formula  case  functional  remark  result
clean (100) surface of TiN  reaction InMe3 → InMe2* + Me* (InMe3 = trimethylindium) at a full inhibitor layer of aniline (bound by aniline → C6H6N* + ½ H2; 4.5 per nm²), less one molecule per cell,, 1.78 nm² supercell, gas pressure 10 Pa  transition-state theory on optB88-vdW//r2SCAN+rVV10  not checked against measurements; its electronic state is in doubt; the product can fall back, so it assumes a further step that takes 1 s; with estimated vibrations  log10 of the net turnover frequency in s⁻¹ at 150 °C, neglecting competing reactions -11.8; log10 of the net turnover frequency in s⁻¹ at 250 °C, neglecting competing reactions -12.3; log10 of the net turnover frequency in s⁻¹ at 350 °C, neglecting competing reactions -12.6
bare Ru(0001)  reaction [C4H9S]* + TiBr4 → Br* + [C4H9S]TiBr3 at a full inhibitor layer of butanethiol (bound by BuSH → C4H9S* + ½ H2; 5.7 per nm²), less one molecule per cell,, 1.57 nm² cell  r2SCAN+rVV10  not checked against measurements; from a constrained structure, not a true saddle; the products lie above the transition state; the top may be a constrained point on the way into the layer  transition-state energy relative to the separated reactants -0.32 eV